Computed values

C solutes at the coherent Σ3 (112) twin, tilt axis [1-10], in bcc Mo, at interstitial sites, 8.22 atoms nm⁻² of solute; r2SCAN + Landauer transport (remark: this method missed its lab check on pure metals' clean boundaries; may not be converged); specific resistance added to the clean boundary's: 0.437 fΩ m²; specific resistance: 1.09 fΩ m²; mean electron reflection probability: 56.6 %; Landauer conductance per area: 0.5195 ×10¹⁵ S/m²
bare Ru(0001), O atom (in CO; bonded to C) of reacted COS (split into CO (on Ru) and S (on Ru)), coverage 0.99 per nm²; RPBE ΔSCF on r2SCAN+rVV10 geometries (remark: its lab check passed, but had no case like this; other products may be lower); core-level O 1s binding energy (from the Fermi level, calibrated to one measured line): 531.70 eV
180° DW on (31-40) in wurtzite-type BeO, array of kinks spaced 3.5 cells apart on an IDB*, wall moves as the kinks move, +4% equibiaxial strain in the (0001) plane; r2SCAN+rVV10 (remark: not checked against measurements); wall energy: 212.5 mJ/m²; barrier for the whole wall to move one step: 119.5 mJ/m²; field that removes the barrier for the whole wall to move at 0 K: 30 MV/cm; change in polarization across the wall: 227.7 μC/cm²
4H-SiC (space group P63mc), interstitial Fe, 4H polytype, charge +2, no free-carrier scattering, 1e20 defects/cm³, 300 K, relaxation-time approximation; PBEsol (partly with r2SCAN force constants) + T-matrix and Boltzmann transport (remark: the same calculation in r2SCAN missed its lab check on dopants that give free carriers; the defect's scattering is probably a little low); phonon frequency (below which 50% of the heat is carried): 3.2 THz; phonon mean free path (below which 50% of the heat is carried): 950 nm
freestanding corundum-type Al2O3 (α phase, R-3c) nanosheet with (10-10) faces and a thickness of 12 cation layers, reference cell for hkl: 4.8 × 4.8 × 13.0 Å, adsorbate loading per face: 6 H2O per 62 Å²; r2SCAN+rVV10 (remark: not checked against measurements; sensitive to the arrangement of H); magnitude of the difference between its faces' vacuum levels: 0.00 eV
Si(100)-(2×1), with one Br on each dimer atom, one impact of a neutral 50 eV Ar atom, incident along the normal, aimed at a point 0.1 Å from the highest atom, which is Br, on a line that passes 0.10 Å from Br 2.1 Å above the top and 0.70 Å from Si at the top, slab at 0 K, at the moment of the greatest force on the projectile; r2SCAN (remark: not checked against measurements; one trajectory, not a mean); potential energy (relative to the slab at rest and the projectile far away): 34.94 eV
B2 RuAl, (111) single crystal, transport along [10-1], fully diffuse surface scattering (p = 0); r2SCAN + a Boltzmann size-effect model (remark: not checked against measurements; its bulk resistivity comes from a calculation that missed its lab check); square-wire resistivity at 295 K (5 nm wide): 18.3 μΩ cm; square-wire resistivity at 295 K (10 nm wide): 12.5 μΩ cm; square-wire resistivity at 295 K (20 nm wide): 9.46 μΩ cm
clean W(110), reaction HfCp2Me2 → Hf(C5H5)2Me* + Me* (HfCp2Me2 = bis(cyclopentadienyl)dimethylhafnium) at a full inhibitor layer of ethanol (bound by EtOH → C2H5O* + ½ H2; 6.7 per nm²), supercell area 1.48 nm², p_gas = 10 Pa; transition-state theory on rev-vdW-DF2//r2SCAN+rVV10 (remark: not checked against measurements; a product has no bond to the surface, and might desorb; its electronic state is in doubt; the inhibitors move aside, over an unknown barrier; with estimated vibrations); log10 of the net rate per site in s⁻¹, ignoring competing reactions (150 °C): -40.0; log10 of the net rate per site in s⁻¹, ignoring competing reactions (250 °C): -33.1; log10 of the net rate per site in s⁻¹, ignoring competing reactions (350 °C): -28.4
InGaZnO4 in a low-density amorphous state at 5.24 g/cm³, O atom (neighbours Ga at 1.87 Å (which has 4 O), Zn at 1.88 Å (4 O), In at 2.07 Å (3 O); 3.45 Å from the defect) at an O vacancy holding one H (charge 0; as H on metal; the missing O was bonded to 2 Ga and 2 Zn; nearest metals Ga at 1.7 Å, Zn at 2.5 Å, Ga at 2.9 Å, In at 3.3 Å and Zn at 3.5 Å); LAK on r2SCAN geometries (remark: a learned potential made the glass; this form is never the stable one in HSE06); net s spin on the atom (in its PAW sphere): 0.006 electrons; net p spin on the atom (in its PAW sphere): 0.051 electrons
[AlMe2Cl]2 adsorbed on bare Cu(111), undissociated, 0.67 molecules/nm²; rev-vdW-DF2 (remark: the same calculation in r2SCAN+rVV10 missed its lab check; at best metastable, as a reacted form is lower in r2SCAN+rVV10); adsorption energy (negative if bound): -0.55 eV
the gas-phase reaction BH3 + NH3 → BH2(NH2) + H2; ωB97M(2)//PBE0-D3(BJ) (remark: not checked against measurements; the barrier from the reactants' complex may be much higher); activation enthalpy at 298 K (one step, from separated reactants): 32.9 kJ/mol
the gas-phase reaction Hf(NMe2)3(SMe) → Hf(NMe2)3 + SMe; r2SCAN-D4//PBE0-D3(BJ) (remark: not checked against measurements); bond dissociation enthalpy at 298 K: 377.8 kJ/mol